DFT results

The S_i defect in sodium lutetium sulfide [R-3m] was studied in HSE06 hybrid DFT, where its (2+/+) charge transition level above the VBM equals 0.26 eV, its (2+/+) charge transition level below the CBM equals 3.02 eV, its (+/0) charge transition level above the VBM equals 0.39 eV, its donor ionization energy (+/0) equals 2.89 eV, its (0/2−) charge transition level above the VBM equals 3.16 eV and its (0/2−) charge transition level below the CBM equals 0.12 eV.
Within HSE06 hybrid DFT, the F_Se defect in ZnMgSe2 [P3m1] (1b position, fractional coordinates 1/3, 2/3, 0.13) is found to have a (+/−) charge transition level above the VBM of 2.60 eV and a (+/−) charge transition level below the CBM of 0.17 eV.
The v_Ga-Si_Ga associate in IGZO [P2/m] (ordered alloy) was studied in PBE0 (remark: Si_Ga–v_Ga can rearrange into a lower defect; v_Ga can rearrange into a lower defect), where its binding energy of the complex (positive = bound) for Si_Ga^+ + v_Ga^3- → (Si_Ga–v_Ga)^2- equals 1.44 eV.
Within r2SCAN meta-GGA, metavariscite-type InPO4·2H2O (010) (outermost layer H (out of OH2), subsurface a half layer of O, OH (out of OH2) and PO, from the bulk band edges) is found to have a CBM depth below vacuum of 3.00 eV.